First-principles data

formula, system, method, remark, "F 1s binding energy (referenced to the vacuum level of the adsorbate-free surface, calibrated to one measured line) [eV]"
bare m-HfO₂(1̄11) surface, "F atom (bonded to Si; F-Si 1.63 Å) of intact adsorbed SiF4, adsorbed at a surface density of 0.76 × 10¹⁴ per cm²", PBEsol ΔSCF on r2SCAN+rVV10 geometries, "its lab check passed, but had no case like this; at best metastable, as a reacted form is lower", 690.68